## Ga2SeSTe (Cc, monoclinic)
SG4 results
directional harmonic mean hole mass ⟨1/mh*⟩⁻¹: 0.456 m0
Hill-averaged shear modulus GH: 18.08 GPa
aggregate Young's modulus Y (VRH): 43.58 GPa
maximum zone-centre phonon frequency ω_max of the modelled cell: 353.0 cm⁻¹
ΔE_mix vs. I41md Ga2Se2Te and I41md Ga2S2Te: -0.135 meV per atom
ν_VRH: 0.206

## MnAg2MgO4 (P2/m, monoclinic), neutral V(Ag) (site 1 of 2), vs. pure elements, 32 atoms/cell
HSE06 results
remark: doubtful: it includes the strain energy of another functional's geometry
formation energy: 2.24 eV